{"compound": "reaction MoF6(g) + (CH3)2NNH2(g) → Mo(s) + 2 HCN(g) + 6 HF(g)", "method": "ωB97M(2) with measured sublimation enthalpies", "remark": "the same calculation in ωB97M-V missed its lab check", "reaction enthalpy at 298 K [eV]": 1.80}